First-principles data

BeSiCS, sheet by HSE06@PBE => calculated min. direct gap 2.797 eV
MoTe2, 2D sheet, two layers, turned 180°, Te over Mo by HSE06 => calculated min. direct gap 1.563 eV
InS, sheet by HSE06 => calculated min. direct gap 2.833 eV
WSe2, 2D sheet, two layers, parallel, Se over W by HSE06 (remark: doubtful: the step to a band edge, which was taken from another method's bands, may not hold here) => calculated min. direct gap 2.171 eV
Bi2S3, 2D sheet, two layers, parallel, S over Bi by LDA (VWN) => calculated min. direct gap 0.781 eV
BiSbSeTe2, 2D sheet, two layers, parallel, Te over Se by HSE06 => calculated min. direct gap 0.752 eV
ordered GaSe0.5S0.5, 2D sheet, two layers, turned 180°, S over a hollow by HSEsol => calculated min. direct gap 2.531 eV
GeBi2Te4, sheet by HSE06@PBE => calculated min. direct gap 1.475 eV
WSeTe, sheet, two layers, turned 180°, Te over Se by HSE06 => calculated min. direct gap 1.384 eV
PtSe2, sheet, two layers, parallel, Se over a deeper Se by r²SCAN+rVV10 => calculated min. direct gap 1.203 eV
InSbTe3, 2D sheet, two layers, turned 180°, Te over a deeper Te by r²SCAN (remark: doubtful: the gap is so narrow that the bands may be crossed or inverted) => calculated min. direct gap 0.678 eV
Bi2Te3, 2D sheet, two layers, turned 180°, Te over Te by HSEsol => calculated min. direct gap 1.298 eV
GaSe, 2D sheet, two layers, turned 180°, Se over a hollow by HSEsol => calculated min. direct gap 2.272 eV
SnS2, sheet, two layers, parallel, S over a deeper S by rVV10 => calculated min. direct gap 1.673 eV
MoSe2, sheet, two layers, parallel, Se over Se by HSE06@PBE => calculated min. direct gap 2.143 eV
Zn2PBr, 2D sheet, two layers, parallel, Br over Zn by HSE06 => calculated min. direct gap 0.949 eV